Computed values

- SnSiGe2 (Pmm2), -0.8% uniaxial strain along [100]: hybrid DFT (HSE06) (remark: doubtful: so small a gap may close between the k-points) calculated band gap 0.1 eV
- RhLiRbCsBr6 (P3m1, trigonal), -1.5% biaxial strain in the (11-20) plane: DFT (r2SCAN) energy relative to the unstrained structure 1.314 meV per atom, mean in-plane stress σ_∥ (positive = tensile) -0.466 GPa
- PbSi3Ge8 (P1): DFT (PBEsol) shear modulus (VRH average) 44.13 GPa, polycrystalline Young's modulus (Hill) 108.4 GPa, Γ-point frequency of the computational cell's topmost phonon branch 386.8 cm^-1, PbGe2–SiGe2 mixing energy (Imm2 endmembers as reference) 22.01 meV per atom, ν_H 0.228, longitudinal sound speed in the polycrystalline material 4.905 km s⁻¹
- platinum monogermanide (P4/nmm, tetragonal): HSE12s DOS near E_F (about ±0.2 eV) 0.135 states/eV per atom
- Mn2GaC MAX phase (P63/mmc): DFT (r2SCAN) net spin moment 1.2 Bohr magnetons per atom
- Cu2SiO4 (I-42d, tetragonal), +1.6% biaxial strain in the (001) plane: DFT (r2SCAN) average volume per atom 11 Å3/atom
- Ta2SiC (Imm2, orthorhombic), on the lattice of W2SiC: DFT (PBEsol) calculated band gap 0.0 eV
- antiperovskite InLa3O, at 0.5 GPa: hybrid DFT (HSE06) calculated band gap 0.0 eV; vs observed: InLa3O (perovskite, Pm-3m) at ambient pressure: band gap = 0 eV (a metal, no gap)